DFT results

When Heusler HfNi2Al is calculated with MS0, the N(E) within ~0.4 eV of EF is 0.653 states/eV per atom.
We ran DFT-r2SCAN on Pt_{Co}^× in Fe3Co4Pt (space group I4/mmm) (supercell of 32 atoms) and found that its N(E) within ~0.4 eV of EF is 0.529 states/eV per atom, its degree of spin polarisation around EF is -54.92 %, its total magnetic moment per cell is 64.26 μ_B and its max. atomic spin moment ms is 3.188 μ_B.
When RuSn2 (space group I4/mcm) is calculated with SCAN, the N(E) within ~0.4 eV of EF is 0.619 states/eV per atom.
We ran DFT-HSE06 on v_{Pd}^× in La2Pt3PdSn2 (space group P3m1) (supercell of 32 atoms) and found that its N(E) within ~0.4 eV of EF is 0.499 states/eV per atom.